Calculated properties

When the band of the C-H stretch of CH bonded to two C and Hf (8 modes per cell) at the reacting site after the step O-H* + Hf(MeCp)2Me(OMe) → O-Hf(MeCp)2Me* + MeOH on α-cristobalite SiO2(101) surface with 4.9 single silanol groups per nm² (computational cell 1.6 nm² in area) is calculated with PBEsol (remark: such values missed their lab check in r2SCAN+rVV10; the product may have lower forms), the harmonic band position averaged over modes with intensities as weights is 3142 cm^-1.

We ran HISS on Ta substituting for Al in alpha-Al2O3 (μ_tot(q = +1) = 1 μB, μ_tot(q = 0) = 2 μB) and found that its mass-weighted displacement ΔQ between charge states +1 and 0 is 1.20 amu^½ Å and its maximum atomic displacement between charge states +1 and 0 is 0.11 Å.